{"formula": "V_N near the SiO₂/Al₀.₂₅Ga₀.₇₅N interface on the polar faces of Al₀.₂₅Ga₀.₇₅N", "case": "1.3 Å into the Al0.25Ga0.75N from interface 1, the metal face, (0001), of Al0.25Ga0.75N against SiO2", "xc": "r2SCAN", "remark": "one site in one model; shallow levels aren't counted; the defect moves or rebonds away from this site", "q(E_F = E_VBM), Al₀.₂₅Ga₀.₇₅N [e]": 3}
{"formula": "the aqueous cleavage of the Si-Si bond of SiF3-Si(SiH3)2GeH3 (a cluster model of SiGe) by F⁻", "case": "3 further explicit waters, etchant at 1 mol/L, associative path", "xc": "r2SCAN-D4/SMD//B3LYP-D4", "remark": "this method missed its lab check; the vibrations don't confirm a saddle", "ΔG(TS3) vs. separated reactants, Si–Si bond breaking, T = 25 °C [kJ mol⁻¹]": 10.4}